First-principles data

* Al2 Bi1 Ga5 O12 [R3]: r²SCAN (remark: doubtful: it includes the strain energy of another functional's geometry) mixing enthalpy with respect to R3 Bi$_3$AlO$_6$ and R3 Ga$_3$AlO$_6$ 66.69 meV atom⁻¹